Relaxed structures from a DFT study of these cases:
- H2 adsorbed on amorphous Ta2O5 with 4.7 OH per nm², carrying the product of O-H* + MoO2Br2 → O-MoO2Br* + HBr
- the reaction MoO2Br* + H2 → MoHO2* + HBr on amorphous Ta2O5 with 4.7 OH per nm², carrying the product of O-H* + MoO2Br2 → O-MoO2Br* + HBr
- the reaction MoO2Br* + H2 → MoHOBr(OH)* on amorphous Ta2O5 with 4.7 OH per nm², carrying the product of O-H* + MoO2Br2 → O-MoO2Br* + HBr

They can include metastable forms and reference structures, such as a clean host or a free molecule. Learned potentials proposed many of the starting structures, and made any amorphous part.

A slab (BrH11MoO68Ta24), relaxed in r2SCAN+rVV10 with the first 49 atoms held:
105
Lattice="11.1278 0 0 -0.443 11.4116 0 0 0 27.5" pbc="T T F"
H 3.724 9.519 6
H 2.882 7.387 6.176
O 2.842 9.295 6.318
O 2.924 6.495 6.567
H 0.595 9.244 6.573
H 1.854 0.684 7.546
O 0.745 9.534 7.479
H 6.773 5.905 7.679
O 9.882 7.999 7.74
O 7.698 6.181 7.752
O 4.599 10.291 7.785
O 2.536 0.328 8.125
O 4.84 5.154 8.054
Ta 2.679 9.712 8.248
Ta 3.183 6.081 8.387
O 7.596 0.341 8.471
O 9.711 10.951 8.577
H 5.228 4.593 8.747
O 1.61 5.16 8.701
O 10.525 2.332 8.774
O 10.202 5.142 8.752
Ta 9.133 6.652 8.841
O 3.209 7.957 8.753
Ta 5.841 0.005 9.033
O 1.934 2.64 8.963
Ta 10.502 9.309 9.037
O 4.866 1.625 9.154
Ta 9.224 1.087 9.33
Ta 0.371 3.85 9.551
O 7.918 2.576 9.663
O 1.227 9.525 9.707
Ta 3.028 1.444 9.814
O 8.508 8.423 9.819
O 3.427 10.754 9.916
O -0.254 7.551 10.129
O 3.652 5.793 10.381
O 8.093 5.995 10.474
O 5.946 4.169 10.618
O 5.814 10.594 10.649
Ta 7.89 4.029 10.814
O 9.86 3.814 10.904
O 9.649 0.663 11.041
O 5.704 8.032 10.97
O 10.435 9.963 11.014
O 1.763 1.004 11.234
O 3.557 2.826 11.165
O 1.224 3.877 11.188
Ta 7.494 7.897 11.373
O 2.809 8.551 11.393
Ta 0.812 8.462 11.532
Ta 4.332 4.608 11.552
Ta 4.38 9.514 11.626
Ta 0.229 0.008 12.217
O 1.258 6.749 12.376
O -0.055 2.029 12.548
O 7.721 9.401 12.467
O 3.773 11.201 12.516
O 8.005 3.52 12.586
Ta 1.949 2.708 12.716
O 10.267 8.093 12.737
O 1.012 10.004 12.703
O 5.388 5.475 12.905
Ta 10.041 3.599 12.968
O 2.923 4.602 12.957
O 9.978 5.441 12.966
O 7.707 6.83 13.001
O 4.802 8.985 13.367
O 3.556 2.285 13.672
O 9.714 11.103 13.691
O 1.611 0.88 13.764
O 0.777 3.922 13.812
Ta 1.712 5.848 13.943
Ta 3.463 0.363 14.086
Ta 9.659 7.009 14.089
Ta 8.212 10.153 14.171
O 6.707 11.298 14.208
Ta 6.495 5.944 14.347
O 2.994 7.136 14.376
O 9.4 3.17 14.743
O 0.163 6.611 14.927
O 8.682 8.483 14.962
O 2.883 10.052 14.975
O 8.365 5.68 15.128
Ta 4.018 8.537 15.19
O 5.643 7.242 15.252
O 4.818 0.809 15.424
O 6.307 4.356 15.388
O 2.27 4.989 15.773
Ta 8.079 3.787 15.911
Ta 6.534 0.36 16.013
O 5.425 9.761 16.141
O 8.044 10.796 16.139
O 7.345 2.052 16.233
O 3.488 8.019 16.91
H 8.333 10.271 16.89
H 5.509 9.478 17.06
Mo 1.945 4.577 17.467
H 3.233 7.319 17.532
O 8.718 4.208 17.599
O 0.258 4.47 17.748
H 9.675 4.352 17.802
O 6.413 0.068 17.927
Br 3.006 2.472 17.981
O 2.586 5.827 18.434
H 6.764 0.702 18.556

A slab (BrH13MoO68Ta24), relaxed in r2SCAN+rVV10 with the first 49 atoms held:
107
Lattice="11.1278 0 0 -0.443 11.4116 0 0 0 27.5" pbc="T T F"
H 3.724 9.519 6
H 2.882 7.387 6.176
O 2.842 9.295 6.318
O 2.924 6.495 6.567
H 0.595 9.244 6.573
H 1.854 0.684 7.546
O 0.745 9.534 7.479
H 6.773 5.905 7.679
O 9.882 7.999 7.74
O 7.698 6.181 7.752
O 4.599 10.291 7.785
O 2.536 0.328 8.125
O 4.84 5.154 8.054
Ta 2.679 9.712 8.248
Ta 3.183 6.081 8.387
O 7.596 0.341 8.471
O 9.711 10.951 8.577
H 5.228 4.593 8.747
O 1.61 5.16 8.701
O 10.525 2.332 8.774
O 10.202 5.142 8.752
Ta 9.133 6.652 8.841
O 3.209 7.957 8.753
Ta 5.841 0.005 9.033
O 1.934 2.64 8.963
Ta 10.502 9.309 9.037
O 4.866 1.625 9.154
Ta 9.224 1.087 9.33
Ta 0.371 3.85 9.551
O 7.918 2.576 9.663
O 1.227 9.525 9.707
Ta 3.028 1.444 9.814
O 8.508 8.423 9.819
O 3.427 10.754 9.916
O -0.254 7.551 10.129
O 3.652 5.793 10.381
O 8.093 5.995 10.474
O 5.946 4.169 10.618
O 5.814 10.594 10.649
Ta 7.89 4.029 10.814
O 9.86 3.814 10.904
O 9.649 0.663 11.041
O 5.704 8.032 10.97
O 10.435 9.963 11.014
O 1.763 1.004 11.234
O 3.557 2.826 11.165
O 1.224 3.877 11.188
Ta 7.494 7.897 11.373
O 2.809 8.551 11.393
Ta 0.812 8.462 11.531
Ta 4.332 4.608 11.552
Ta 4.379 9.514 11.626
Ta 0.229 0.008 12.217
O 1.257 6.749 12.375
O -0.055 2.029 12.548
O 7.72 9.401 12.467
O 3.772 11.201 12.518
O 8.004 3.519 12.586
Ta 1.949 2.708 12.716
O 10.266 8.092 12.737
O 1.011 10.003 12.703
O 5.388 5.473 12.905
Ta 10.04 3.598 12.968
O 2.923 4.602 12.956
O 9.978 5.441 12.967
O 7.707 6.83 13.001
O 4.802 8.986 13.368
O 3.555 2.285 13.673
O 9.713 11.103 13.69
O 1.611 0.879 13.764
O 0.776 3.922 13.813
Ta 1.712 5.849 13.943
Ta 3.463 0.364 14.087
Ta 9.659 7.009 14.089
Ta 8.212 10.153 14.171
O 6.707 11.299 14.209
Ta 6.496 5.943 14.347
O 2.992 7.139 14.375
O 9.398 3.168 14.742
O 0.163 6.611 14.927
O 8.682 8.483 14.963
O 2.884 10.053 14.978
O 8.365 5.679 15.128
Ta 4.018 8.537 15.189
O 5.643 7.242 15.25
O 4.819 0.809 15.424
O 6.307 4.355 15.39
O 2.275 4.988 15.769
Ta 8.079 3.787 15.912
Ta 6.535 0.36 16.014
O 5.426 9.761 16.14
O 8.045 10.797 16.139
O 7.345 2.052 16.238
O 3.494 8.016 16.91
H 8.335 10.272 16.89
H 5.51 9.477 17.06
Mo 1.949 4.57 17.462
H 3.248 7.311 17.53
O 8.723 4.209 17.599
O 0.262 4.484 17.746
H 9.678 4.359 17.802
O 6.413 0.065 17.927
Br 2.982 2.444 17.953
O 2.61 5.805 18.434
H 6.757 0.702 18.557
H 6.182 5.04 22.674
H 6.652 4.529 22.934

A slab (BrH13MoO68Ta24), relaxed in r2SCAN+rVV10 with the first 49 atoms held:
107
Lattice="11.1278 0 0 -0.443 11.4116 0 0 0 27.5" pbc="T T F"
H 3.724 9.519 6
H 2.882 7.387 6.176
O 2.842 9.295 6.318
O 2.924 6.495 6.567
H 0.595 9.244 6.573
H 1.854 0.684 7.546
O 0.745 9.534 7.479
H 6.773 5.905 7.679
O 9.882 7.999 7.74
O 7.698 6.181 7.752
O 4.599 10.291 7.785
O 2.536 0.328 8.125
O 4.84 5.154 8.054
Ta 2.679 9.712 8.248
Ta 3.183 6.081 8.387
O 7.596 0.341 8.471
O 9.711 10.951 8.577
H 5.228 4.593 8.747
O 1.61 5.16 8.701
O 10.525 2.332 8.774
O 10.202 5.142 8.752
Ta 9.133 6.652 8.841
O 3.209 7.957 8.753
Ta 5.841 0.005 9.033
O 1.934 2.64 8.963
Ta 10.502 9.309 9.037
O 4.866 1.625 9.154
Ta 9.224 1.087 9.33
Ta 0.371 3.85 9.551
O 7.918 2.576 9.663
O 1.227 9.525 9.707
Ta 3.028 1.444 9.814
O 8.508 8.423 9.819
O 3.427 10.754 9.916
O -0.254 7.551 10.129
O 3.652 5.793 10.381
O 8.093 5.995 10.474
O 5.946 4.169 10.618
O 5.814 10.594 10.649
Ta 7.89 4.029 10.814
O 9.86 3.814 10.904
O 9.649 0.663 11.041
O 5.704 8.032 10.97
O 10.435 9.963 11.014
O 1.763 1.004 11.234
O 3.557 2.826 11.165
O 1.224 3.877 11.188
Ta 7.494 7.897 11.373
O 2.809 8.551 11.393
Ta 0.812 8.462 11.532
Ta 4.332 4.608 11.552
Ta 4.38 9.514 11.626
Ta 0.23 0.009 12.217
O 1.258 6.75 12.377
O -0.054 2.029 12.548
O 7.72 9.401 12.467
O 3.773 11.201 12.517
O 8.005 3.519 12.586
Ta 1.949 2.708 12.716
O 10.266 8.092 12.737
O 1.011 10.003 12.703
O 5.388 5.474 12.905
Ta 10.041 3.598 12.968
O 2.923 4.603 12.957
O 9.979 5.441 12.967
O 7.707 6.83 13.001
O 4.802 8.986 13.367
O 3.556 2.285 13.672
O 9.714 11.103 13.691
O 1.611 0.879 13.764
O 0.777 3.922 13.812
Ta 1.711 5.848 13.944
Ta 3.463 0.363 14.087
Ta 9.658 7.009 14.089
Ta 8.212 10.153 14.171
O 6.708 11.3 14.208
Ta 6.495 5.943 14.347
O 2.993 7.136 14.378
O 9.399 3.169 14.742
O 0.162 6.612 14.928
O 8.682 8.484 14.963
O 2.884 10.052 14.976
O 8.365 5.68 15.128
Ta 4.018 8.536 15.189
O 5.643 7.242 15.251
O 4.819 0.809 15.424
O 6.307 4.356 15.389
O 2.266 4.989 15.775
Ta 8.08 3.787 15.911
Ta 6.535 0.361 16.013
O 5.426 9.762 16.14
O 8.044 10.796 16.139
O 7.346 2.052 16.236
O 3.491 8.02 16.91
H 8.334 10.27 16.889
H 5.511 9.478 17.059
Mo 1.948 4.577 17.469
H 3.237 7.317 17.531
O 8.724 4.208 17.598
H 9.681 4.35 17.8
O 0.26 4.469 17.752
O 6.413 0.067 17.927
Br 3.02 2.471 17.961
O 2.594 5.828 18.432
H 6.762 0.702 18.556
H 0.807 4.125 20.761
H 1.513 3.968 20.927

A slab (BrH11MoO68Ta24), relaxed in r2SCAN+rVV10 with the first 49 atoms held:
105
Lattice="11.1278 0 0 -0.443 11.4116 0 0 0 27.5" pbc="T T F"
H 3.724 9.519 6
H 2.882 7.387 6.176
O 2.842 9.295 6.318
O 2.924 6.495 6.567
H 0.595 9.244 6.573
H 1.854 0.684 7.546
O 0.745 9.534 7.479
H 6.773 5.905 7.679
O 9.882 7.999 7.74
O 7.698 6.181 7.752
O 4.599 10.292 7.785
O 2.536 0.328 8.125
O 4.84 5.154 8.054
Ta 2.679 9.712 8.248
Ta 3.183 6.081 8.387
O 7.596 0.341 8.471
O 9.711 10.951 8.577
H 5.228 4.592 8.747
O 1.61 5.16 8.701
O 10.525 2.332 8.774
O 10.202 5.142 8.752
Ta 9.133 6.652 8.841
O 3.209 7.957 8.753
Ta 5.841 0.005 9.033
O 1.934 2.64 8.963
Ta 10.502 9.309 9.037
O 4.866 1.625 9.154
Ta 9.224 1.087 9.33
Ta 0.372 3.85 9.551
O 7.918 2.576 9.663
O 1.227 9.526 9.707
Ta 3.028 1.444 9.814
O 8.508 8.423 9.819
O 3.427 10.754 9.916
O -0.254 7.551 10.128
O 3.652 5.792 10.381
O 8.093 5.994 10.474
O 5.946 4.169 10.618
O 5.814 10.594 10.649
Ta 7.89 4.029 10.814
O 9.86 3.814 10.904
O 9.649 0.663 11.041
O 5.704 8.032 10.97
O 10.435 9.963 11.014
O 1.763 1.004 11.234
O 3.557 2.826 11.165
O 1.224 3.877 11.188
Ta 7.494 7.897 11.373
O 2.809 8.551 11.393
Ta 0.812 8.462 11.531
Ta 4.332 4.608 11.552
Ta 4.38 9.514 11.626
Ta 0.23 0.008 12.216
O 1.258 6.749 12.375
O -0.054 2.029 12.548
O 7.72 9.401 12.467
O 3.773 11.201 12.517
O 8.005 3.52 12.586
Ta 1.949 2.708 12.716
O 10.266 8.092 12.737
O 1.011 10.003 12.703
O 5.388 5.474 12.905
Ta 10.041 3.598 12.968
O 2.923 4.602 12.957
O 9.979 5.441 12.966
O 7.707 6.83 13.001
O 4.803 8.985 13.367
O 3.556 2.286 13.672
O 9.714 11.103 13.69
O 1.611 0.88 13.764
O 0.777 3.922 13.812
Ta 1.711 5.849 13.943
Ta 3.463 0.364 14.087
Ta 9.659 7.009 14.089
Ta 8.212 10.153 14.171
O 6.709 11.3 14.208
Ta 6.495 5.943 14.347
O 2.992 7.138 14.376
O 9.4 3.169 14.743
O 0.163 6.611 14.927
O 8.682 8.483 14.963
O 2.884 10.053 14.977
O 8.366 5.68 15.128
Ta 4.018 8.537 15.189
O 5.642 7.241 15.251
O 4.82 0.81 15.424
O 6.308 4.355 15.388
O 2.272 4.989 15.77
Ta 8.08 3.787 15.912
Ta 6.536 0.361 16.014
O 5.428 9.761 16.138
O 8.045 10.797 16.139
O 7.346 2.053 16.237
O 3.493 8.018 16.911
H 8.334 10.272 16.89
H 5.511 9.477 17.057
Mo 1.948 4.573 17.463
H 3.251 7.312 17.531
O 8.721 4.211 17.599
H 9.676 4.364 17.803
O 0.261 4.497 17.752
O 6.413 0.064 17.926
Br 2.969 2.441 17.953
O 2.618 5.804 18.435
H 6.756 0.701 18.558

A slab (H12MoO68Ta24), relaxed in r2SCAN+rVV10 with the first 49 atoms held:
105
Lattice="11.1278 0 0 -0.443 11.4116 0 0 0 27.5" pbc="T T F"
H 3.724 9.519 6
H 2.882 7.387 6.176
O 2.842 9.295 6.318
O 2.924 6.495 6.567
H 0.595 9.244 6.573
H 1.854 0.684 7.546
O 0.745 9.534 7.479
H 6.773 5.905 7.679
O 9.882 7.999 7.74
O 7.698 6.181 7.752
O 4.599 10.292 7.785
O 2.536 0.328 8.125
O 4.84 5.154 8.054
Ta 2.679 9.712 8.248
Ta 3.183 6.081 8.387
O 7.596 0.341 8.471
O 9.711 10.951 8.577
H 5.228 4.592 8.747
O 1.61 5.16 8.701
O 10.525 2.332 8.774
O 10.202 5.142 8.752
Ta 9.133 6.652 8.841
O 3.209 7.957 8.753
Ta 5.841 0.005 9.033
O 1.934 2.64 8.963
Ta 10.502 9.309 9.037
O 4.866 1.625 9.154
Ta 9.224 1.087 9.33
Ta 0.372 3.85 9.551
O 7.918 2.576 9.663
O 1.227 9.526 9.707
Ta 3.028 1.444 9.814
O 8.508 8.423 9.819
O 3.427 10.754 9.916
O -0.254 7.551 10.128
O 3.652 5.792 10.381
O 8.093 5.994 10.474
O 5.946 4.169 10.618
O 5.814 10.594 10.649
Ta 7.89 4.029 10.814
O 9.86 3.814 10.904
O 9.649 0.663 11.041
O 5.704 8.032 10.97
O 10.435 9.963 11.014
O 1.763 1.004 11.234
O 3.557 2.826 11.165
O 1.224 3.877 11.188
Ta 7.494 7.897 11.373
O 2.809 8.551 11.393
Ta 0.812 8.461 11.533
Ta 4.332 4.609 11.553
Ta 4.38 9.514 11.625
Ta 0.229 0.009 12.216
O 1.262 6.754 12.392
O -0.055 2.029 12.549
O 7.72 9.402 12.465
O 3.778 11.204 12.511
O 8.004 3.519 12.587
Ta 1.949 2.708 12.715
O 10.267 8.092 12.738
O 1.011 10.004 12.702
O 5.386 5.485 12.9
Ta 10.038 3.598 12.971
O 2.925 4.603 12.963
O 9.979 5.441 12.969
O 7.708 6.832 13.001
O 4.799 8.985 13.366
O 3.556 2.284 13.668
O 9.712 11.103 13.689
O 1.611 0.878 13.764
O 0.778 3.921 13.812
Ta 1.712 5.842 13.954
Ta 3.463 0.361 14.08
Ta 9.658 7.009 14.09
Ta 8.209 10.155 14.169
O 6.7 11.299 14.204
Ta 6.492 5.95 14.345
O 2.999 7.122 14.399
O 9.4 3.176 14.747
O 0.159 6.612 14.935
O 8.68 8.486 14.96
O 2.881 10.05 14.961
O 8.359 5.683 15.128
Ta 4.018 8.537 15.192
O 5.643 7.245 15.257
O 4.805 0.81 15.433
O 6.297 4.356 15.376
O 2.233 4.977 15.808
Ta 8.065 3.79 15.907
Ta 6.528 0.36 16.008
O 5.431 9.761 16.134
O 8.045 10.803 16.134
O 7.335 2.052 16.223
O 3.482 8.061 16.915
H 8.328 10.276 16.885
H 5.509 9.482 17.056
Mo 1.819 4.77 17.523
O 8.668 4.212 17.605
H 3.145 7.421 17.568
H 9.626 4.362 17.822
O 0.152 4.483 17.814
O 6.426 0.062 17.921
H 2.64 3.384 18.122
H 6.788 0.692 18.549
O 2.384 6.084 18.454

A slab (BrH13MoO68Ta24), relaxed in r2SCAN+rVV10 with the first 49 atoms held:
107
Lattice="11.1278 0 0 -0.443 11.4116 0 0 0 27.5" pbc="T T F"
H 3.724 9.519 6
H 2.882 7.387 6.176
O 2.842 9.295 6.318
O 2.924 6.495 6.567
H 0.595 9.244 6.573
H 1.854 0.684 7.546
O 0.745 9.534 7.479
H 6.773 5.905 7.679
O 9.882 7.999 7.74
O 7.698 6.181 7.752
O 4.599 10.291 7.785
O 2.536 0.328 8.125
O 4.84 5.154 8.054
Ta 2.679 9.712 8.248
Ta 3.183 6.081 8.387
O 7.596 0.341 8.471
O 9.711 10.951 8.577
H 5.228 4.593 8.747
O 1.61 5.16 8.701
O 10.525 2.332 8.774
O 10.202 5.142 8.752
Ta 9.133 6.652 8.841
O 3.209 7.957 8.753
Ta 5.841 0.005 9.033
O 1.934 2.64 8.963
Ta 10.502 9.309 9.037
O 4.866 1.625 9.154
Ta 9.224 1.087 9.33
Ta 0.371 3.85 9.551
O 7.918 2.576 9.663
O 1.227 9.525 9.707
Ta 3.028 1.444 9.814
O 8.508 8.423 9.819
O 3.427 10.754 9.916
O -0.254 7.551 10.129
O 3.652 5.793 10.381
O 8.093 5.995 10.474
O 5.946 4.169 10.618
O 5.814 10.594 10.649
Ta 7.89 4.029 10.814
O 9.86 3.814 10.904
O 9.649 0.663 11.041
O 5.704 8.032 10.97
O 10.435 9.963 11.014
O 1.763 1.004 11.234
O 3.557 2.826 11.165
O 1.224 3.877 11.188
Ta 7.494 7.897 11.373
O 2.809 8.551 11.393
Ta 0.812 8.462 11.531
Ta 4.332 4.608 11.552
Ta 4.38 9.514 11.626
Ta 0.229 0.009 12.217
O 1.258 6.749 12.376
O -0.055 2.029 12.548
O 7.72 9.401 12.467
O 3.773 11.201 12.516
O 8.005 3.519 12.586
Ta 1.949 2.708 12.716
O 10.266 8.092 12.737
O 1.011 10.004 12.703
O 5.388 5.474 12.905
Ta 10.04 3.598 12.968
O 2.923 4.603 12.957
O 9.978 5.441 12.967
O 7.707 6.83 13.001
O 4.802 8.986 13.367
O 3.555 2.285 13.672
O 9.713 11.103 13.69
O 1.61 0.879 13.764
O 0.777 3.922 13.813
Ta 1.711 5.848 13.944
Ta 3.462 0.362 14.086
Ta 9.659 7.009 14.089
Ta 8.212 10.153 14.171
O 6.706 11.298 14.208
Ta 6.495 5.944 14.347
O 2.993 7.137 14.376
O 9.398 3.168 14.742
O 0.162 6.611 14.928
O 8.682 8.483 14.963
O 2.884 10.052 14.976
O 8.365 5.68 15.128
Ta 4.018 8.536 15.189
O 5.643 7.242 15.251
O 4.818 0.809 15.424
O 6.306 4.356 15.389
O 2.272 4.989 15.772
Ta 8.078 3.787 15.911
Ta 6.534 0.36 16.013
O 5.426 9.761 16.14
O 8.044 10.797 16.139
O 7.344 2.052 16.235
O 3.49 8.02 16.91
H 8.335 10.273 16.89
H 5.51 9.477 17.06
Mo 1.945 4.576 17.466
H 3.233 7.32 17.532
O 8.719 4.208 17.599
O 0.258 4.467 17.743
H 9.676 4.351 17.802
O 6.412 0.066 17.927
Br 3.008 2.472 17.98
O 2.583 5.826 18.435
H 6.756 0.704 18.556
H 9.432 8.081 21.935
H 10.141 8.294 21.989

A slab (BrH13MoO68Ta24), relaxed in r2SCAN+rVV10 with the first 49 atoms held:
107
Lattice="11.1278 0 0 -0.443 11.4116 0 0 0 27.5" pbc="T T F"
H 3.724 9.519 6
H 2.882 7.387 6.176
O 2.842 9.295 6.318
O 2.924 6.495 6.567
H 0.595 9.244 6.573
H 1.854 0.684 7.546
O 0.745 9.534 7.479
H 6.773 5.905 7.679
O 9.882 7.999 7.74
O 7.698 6.181 7.752
O 4.599 10.291 7.785
O 2.536 0.328 8.125
O 4.84 5.154 8.054
Ta 2.679 9.712 8.248
Ta 3.183 6.081 8.387
O 7.596 0.341 8.471
O 9.711 10.951 8.577
H 5.228 4.593 8.747
O 1.61 5.16 8.701
O 10.525 2.332 8.774
O 10.202 5.142 8.752
Ta 9.133 6.652 8.841
O 3.209 7.957 8.753
Ta 5.841 0.005 9.033
O 1.934 2.64 8.963
Ta 10.502 9.309 9.037
O 4.866 1.625 9.154
Ta 9.224 1.087 9.33
Ta 0.371 3.85 9.551
O 7.918 2.576 9.663
O 1.227 9.525 9.707
Ta 3.028 1.444 9.814
O 8.508 8.423 9.819
O 3.427 10.754 9.916
O -0.254 7.551 10.129
O 3.652 5.793 10.381
O 8.093 5.995 10.474
O 5.946 4.169 10.618
O 5.814 10.594 10.649
Ta 7.89 4.029 10.814
O 9.86 3.814 10.904
O 9.649 0.663 11.041
O 5.704 8.032 10.97
O 10.435 9.963 11.014
O 1.763 1.004 11.234
O 3.557 2.826 11.165
O 1.224 3.877 11.188
Ta 7.494 7.897 11.373
O 2.809 8.551 11.393
Ta 0.813 8.462 11.531
Ta 4.332 4.608 11.553
Ta 4.381 9.508 11.623
Ta 0.233 0.008 12.217
O 1.255 6.751 12.378
O 7.715 9.409 12.463
O 3.781 11.202 12.519
O -0.049 2.03 12.555
O 8.007 3.521 12.587
Ta 1.952 2.71 12.718
O 10.259 8.095 12.733
O 1.011 10.001 12.706
O 5.389 5.471 12.907
Ta 10.042 3.603 12.968
O 2.923 4.604 12.957
O 9.977 5.445 12.976
O 7.703 6.834 13.003
O 4.786 8.961 13.351
O 3.568 2.291 13.68
O 9.72 11.102 13.692
O 1.628 0.879 13.763
O 0.781 3.924 13.812
Ta 1.709 5.852 13.947
Ta 3.484 0.376 14.086
Ta 9.653 7.022 14.093
Ta 8.2 10.173 14.16
O 6.747 11.359 14.217
Ta 6.495 5.938 14.351
O 3.001 7.13 14.376
O 9.409 3.186 14.748
O 0.161 6.626 14.927
O 8.668 8.496 14.962
O 2.906 10.066 15
O 8.363 5.695 15.132
Ta 4.012 8.54 15.192
O 5.638 7.223 15.275
O 4.851 0.793 15.43
O 6.319 4.351 15.391
O 2.258 4.993 15.778
Ta 8.095 3.799 15.925
O 5.521 9.711 16.01
Ta 6.561 0.38 16.052
O 8.038 10.795 16.159
O 7.38 2.063 16.256
H 6.1 9.144 16.534
O 3.483 8.03 16.915
H 8.427 10.346 16.913
Mo 1.962 4.581 17.478
H 3.221 7.323 17.527
O 8.74 4.249 17.602
H 9.697 4.368 17.82
O 0.281 4.455 17.779
H 6.635 7.597 17.781
O 6.322 0.122 17.927
Br 3.062 2.493 17.973
H 7.142 8.018 18.127
O 2.601 5.84 18.435
H 5.445 10.821 18.399

A slab (BrH11MoO68Ta24), relaxed in r2SCAN+rVV10 with the first 49 atoms held:
105
Lattice="11.1278 0 0 -0.443 11.4116 0 0 0 27.5" pbc="T T F"
H 3.724 9.519 6
H 2.882 7.387 6.176
O 2.842 9.295 6.318
O 2.924 6.495 6.567
H 0.595 9.244 6.573
H 1.854 0.684 7.546
O 0.745 9.534 7.479
H 6.773 5.905 7.679
O 9.882 7.999 7.74
O 7.698 6.181 7.752
O 4.599 10.292 7.785
O 2.536 0.328 8.125
O 4.84 5.154 8.054
Ta 2.679 9.712 8.248
Ta 3.183 6.081 8.387
O 7.596 0.341 8.471
O 9.711 10.951 8.577
H 5.228 4.592 8.747
O 1.61 5.16 8.701
O 10.525 2.332 8.774
O 10.202 5.142 8.752
Ta 9.133 6.652 8.841
O 3.209 7.957 8.753
Ta 5.841 0.005 9.033
O 1.934 2.64 8.963
Ta 10.502 9.309 9.037
O 4.866 1.625 9.154
Ta 9.224 1.087 9.33
Ta 0.372 3.85 9.551
O 7.918 2.576 9.663
O 1.227 9.526 9.707
Ta 3.028 1.444 9.814
O 8.508 8.423 9.819
O 3.427 10.754 9.916
O -0.254 7.551 10.128
O 3.652 5.792 10.381
O 8.093 5.994 10.474
O 5.946 4.169 10.618
O 5.814 10.594 10.649
Ta 7.89 4.029 10.814
O 9.86 3.814 10.904
O 9.649 0.663 11.041
O 5.704 8.032 10.97
O 10.435 9.963 11.014
O 1.763 1.004 11.234
O 3.557 2.826 11.165
O 1.224 3.877 11.188
Ta 7.494 7.897 11.373
O 2.809 8.551 11.393
Ta 0.813 8.456 11.543
Ta 4.334 4.609 11.554
Ta 4.35 9.558 11.658
Ta 0.235 0.005 12.215
O -0.057 2.027 12.518
O 1.315 6.766 12.451
O 7.738 9.388 12.482
O 8.011 3.532 12.589
Ta 1.964 2.69 12.689
O 1.005 9.989 12.704
O 3.722 11.151 12.653
O 10.299 8.077 12.76
Ta 10.054 3.589 12.949
O 2.922 4.599 12.945
O 5.396 5.446 12.924
O 10.014 5.434 12.949
O 7.727 6.816 13.007
O 4.788 8.928 13.382
O 3.596 2.283 13.614
O 1.606 0.879 13.711
O 9.738 11.097 13.7
O 0.785 3.89 13.815
Ta 1.729 5.814 13.989
Ta 9.681 6.976 14.098
Ta 3.433 0.436 14.236
Ta 8.255 10.123 14.184
O 6.763 11.275 14.235
Ta 6.526 5.909 14.351
O 2.986 7.066 14.574
O 9.411 3.12 14.717
O 0.169 6.532 14.967
O 8.719 8.449 14.978
O 2.923 10.053 15.043
O 8.405 5.651 15.13
Ta 4.056 8.542 15.197
O 5.681 7.209 15.252
O 4.929 0.827 15.445
O 6.362 4.324 15.419
O 2.372 4.675 15.732
Ta 8.143 3.756 15.915
Ta 6.614 0.335 16.05
O 2.453 1.754 16.057
O 5.468 9.74 16.151
O 8.109 10.747 16.161
O 7.43 2.024 16.288
Mo 2.131 3.284 16.804
H 8.376 10.186 16.894
O 3.638 8.041 17.007
H 5.531 9.444 17.069
H 3.423 7.166 17.335
O 0.525 3.307 17.378
O 8.908 4.156 17.574
H 9.851 3.954 17.736
O 6.486 0.01 17.959
H 6.816 0.648 18.596
Br 3.641 3.531 18.667
